Simulation summary

With SOGGA, we obtain for Z phase (NbCrN) a density of states within about 0.2 eV of the Fermi energy of 0.374 states/eV per atom.
With r2SCAN meta-GGA, we obtain for FeRuZn6 (Cmcm) a magnetic moment per atom of 0.00 Bohr magnetons per atom.